Calculated properties

Cd3PbSeTe3 (space group Pmm2), (001) biaxial strain, ε∥ = +1%, ε⊥ = 0 by HLE17 (remark: doubtful) -> orientationally averaged effective hole mass (harmonic average) 1.191 mₑ
PtZr2S6 (space group P-3m1) by r²SCAN+rVV10 -> orientationally averaged effective hole mass (harmonic average) 1.062 mₑ
zinc metagermanate ilmenite by revTPSS -> orientationally averaged effective hole mass (harmonic average) 2.155 mₑ
C2H6Zn (space group P21/c), using the C2H6Hg cell parameters by HSE06+D3(BJ) (remark: doubtful) -> orientationally averaged effective hole mass (harmonic average) 3.288 mₑ
PbRb2Te2 (space group Ibam) by TPSS -> orientationally averaged effective hole mass (harmonic average) 1.734 mₑ
InAg2AsSe4 (space group I-4) by MS2 (remark: doubtful) -> orientationally averaged effective hole mass (harmonic average) 0.907 mₑ
GeClBr (space group C2/m), pressurized to 6 GPa by GLLB-SC -> orientationally averaged effective hole mass (harmonic average) 0.860 mₑ
RuHfCl6 (space group P-31m) by r²SCAN+rVV10 (remark: doubtful) -> orientationally averaged effective hole mass (harmonic average) 8.525 mₑ